Computed values

- ordered InCl$_{0.5}$I$_{0.5}$ [C2/m]: PET-OMat-S (machine-learned potential) shear modulus (Hill average) 4.98 GPa, Young's modulus (Hill average) 12.76 GPa, Poisson's ratio (Hill average) 0.281, longitudinal speed of sound in a polycrystal 1.896 km/s, transverse speed of sound in a polycrystal 1.047 km/s, elastic Debye temperature 105.4 K
- YAuSn, (10-10) film, about 8 Å thick: r²SCAN work function 4.57 eV
- Ba$_{3}$GeO$_{5}$ [I4/mcm]: GGA-PBE energy of formation -2.47 eV per atom
- Li (elemental lithium), (110)-oriented film, about 11 Å thick, with cadmium in place of the outermost lithium: r²SCAN density of states within about 0.2 eV of the Fermi level 0.483 states/eV per atom
- B32 lithium aluminide, (110) face, 11.2 Å thin film: GGA-PBEsol work function 4.08 eV
- Ge3SiO8 [Pmmm], Sb substituting for Ge (site 3 of 3), 1 in 12: r2SCAN+rVV10 (remark: doubtful: it includes the strain energy of another functional's geometry) substitution energy 3.64 eV
- rocksalt calcium monoselenide, (001) face, 8.8 Å thin film: GGA-PBEsol ionization potential 4.77 eV
- Fe2InSb [P21]: GGA-PBE net moment 0.76 μB per atom
- CaKCO$_{3}$F [P$\bar{6}$m2], (11$\bar{2}$0) face, 10.3 Å thin film: GGA-PBE electron affinity 1.74 eV
- ordered In$_{0.5}$Ga$_{0.5}$Se [R3m]: PBE0@PBE computed smallest direct gap 1.559 eV
- Al$_{3}$Ga$_{2}$InP$_{6}$ [Cm], v$_\text{Al}^{0}$ (site 3 of 3), supercell of 36 atoms: GGA-PBEsol net spin moment of the cell 0.999 μB, largest spin moment on one atom 0.187 μB
- Ni$_{2}$Pt$_{3}$Co [P4/mmm], (110) face, 5.7 Å thin film: GGA-PBEsol mean distance to the nearest neighbour 2.563 Å, distance between the film's outermost nuclei 3.720 Å, shortest distance between two atoms 2.537 Å